rev-vdW-DF2 gives AlH2(dmap) adsorbed on Al/Cu-terminated η2-CuAl(001) (axes b < c < a) (dmap: 1-dimethylamino-2-propoxide) a shortest interfacial Al–Cu bond, adsorbate Al to surface Cu of 2.60 angstrom, a shortest bond from adsorbate Al to surface Al of 2.63 angstrom, a shortest interfacial O–Al bond, adsorbate O to surface Al of 1.89 angstrom, a shortest interfacial H–Al bond, adsorbate H to surface Al of 1.74 angstrom, a max. C-C bond length (adsorbate) of 1.53 angstrom and a r(Al–O) within the adsorbate of 1.89 angstrom.